First-principles data

With r2SCAN+rVV10, we obtain for a freestanding (001)-oriented antipolar Pbca Hf0.5Zr0.5O2 thin film with a thickness of 6 cation layers (indexed on a 10.0 × 5.2 × 5.1 Å cell, Hf and Zr in alternate planes, in-plane lattice relaxed, with areas as cut, bare) (remark: not checked against measurements) a spacing between cation layers 1 and 2 (counted from the surface, mean of both faces) of 2.499 Å, a spacing between cation layers 2 and 3 (counted from the surface, mean of both faces) of 2.540 Å and a spacing between cation layers 3 and 4 (counted from the surface, mean of both faces) of 2.535 Å. Calculations on a free-standing (100) film of 6 cation layers cut from antipolar orthorhombic (Pbca) HfO2 (indexed on a 10.0 × 5.2 × 5.0 Å cell, with 3 H2O taken up on each face per 26 Å² cell) with r2SCAN+rVV10 (remark: not checked against measurements) yield a spacing between cation layers 1 and 2 (counted from the surface, mean of both faces) of 2.295 Å, a spacing between cation layers 2 and 3 (counted from the surface, mean of both faces) of 2.686 Å and a spacing between cation layers 3 and 4 (counted from the surface, mean of both faces) of 2.301 Å. Calculations on an unsupported 3-cation-layer ZrO2 (111) slab cleaved from the monoclinic P21/c phase (before adsorption) with r2SCAN+rVV10 (remark: not checked against measurements) yield a spacing between cation layers 1 and 2 (counted from the surface, mean of both faces) of 2.829 Å. Calculations on a free-standing (001) film of 6 cation layers cut from brookite (Pbca) TiO2 (indexed on a 9.2 × 5.4 × 5.1 Å cell, at +2% biaxial strain, bare) with r2SCAN+rVV10 (remark: not checked against measurements) yield a spacing between cation layers 1 and 2 (counted from the surface, mean of both faces) of 2.783 Å, a spacing between cation layers 2 and 3 (counted from the surface, mean of both faces) of 2.499 Å and a spacing between cation layers 3 and 4 (counted from the surface, mean of both faces) of 2.494 Å.